ordered Cd$_{0.75}$Hg$_{0.25}$S (No. 6) was studied in PBE+D4, where its cell volume per atom equals 25.8 A^3/atom.